GaMg8 [I4/mmm]; MACE-MPA-0 (machine-learned potential) (remark: without LO-TO splitting); maximum zone-center phonon frequency (no LO-TO splitting): 212 cm-1
NiCo2Rb2S4 [Fmmm]; HSE12s; maximum atom-resolved spin moment: 1.104 μ_B
Ni2Y2Te [P-6m2], neutral missing Ni atom (site 1 of 2), 35-atom cell, from the pure elements; DFT-r2SCAN; ΔEf: 1.07 eV
Al2Cu4Sr3 [C2/m]; DFT-r2SCAN; unit-cell parameter a: 11.24 Å; lattice parameter b: 4.346 Å; c: 8.600 Å
Cu3Ni3S8 [R-3m], neutral Cu antisite on the Ni site, 28-atom cell; DFT-HSE06; electronic density of states near the Fermi level (within about 0.4 eV): 0.441 states/eV per atom
Au4Sr2Ge3Sb [C222], Ca replacing Sr, 1 in 6; SOGGA; electronic density of states near the Fermi level (within about 0.4 eV): 0.377 states/eV per atom
Al3Ti [I4/mmm], Cd replacing Ti (site 2 of 2), 25% Cd; DFT-HSE06; electronic density of states near the Fermi level (within about 0.4 eV): 0.363 states/eV per atom
Ga6VTi5 [Immm], (001) facet, 17.5 Å film; DFT-PBEsol; electronic density of states near the Fermi level (within about 0.2 eV): 0.733 states/eV per atom
WMnNi2 [I4/mmm], (100) surface, 7.1 Å film; PBEsol+DMFT; largest local d moment surviving at long times in the paramagnet: 3.755 μ_B; largest instantaneous d-shell moment m_inst: 3.871 μ_B
AlAg12Mg3 [P4/mmm]; r²SCAN+D4; electronic density of states near the Fermi level (within about 0.4 eV): 0.287 states/eV per atom
Li4SSe [P4/mmm], (101) surface, 10.0 Å film; DFT (LDA); VBM depth below vacuum: 4.75 eV
CuZr4Sc [P4/mmm], (110) facet, 4.5 Å film; r²SCAN+SOC; electronic density of states near the Fermi level (within about 0.2 eV): 1.355 states/eV per atom
Sr3Ga3Ge2TaO14 [P321], neutral missing Ge atom, 46-atom cell, from the pure elements; GAM (remark: doubtful: it includes the strain energy of another functional's geometry); ΔEf: 10.13 eV
Mg3MnN3 [Cmcm], O substituting for N (6-fold site), 1 in 12; DFT-HSE06; unit-cell parameter a: 7.761 Å; lattice parameter b: 9.683 Å; c: 4.298 Å; mean shortest interatomic distance from the doping site: 2.062 Å; volumetric strain based on volume per atom: 0.156 %
GaRh6Sc5 [Immm]; GAM (remark: doubtful: it includes the strain energy of another functional's geometry); formation energy from the elements: -0.90 eV per atom
HfNb3C4 [Cmmm], Ta substituting for Nb (site 1 of 2), 1 in 12; DFT-PBEsol; electronic density of states near the Fermi level (within about 0.4 eV): 0.327 states/eV per atom